Simulation summary

r2SCAN run on AgNaSeTe2 (space group C2/c, #15) finished: avg. distance from Na to its 16 NNs = 3.877 angstrom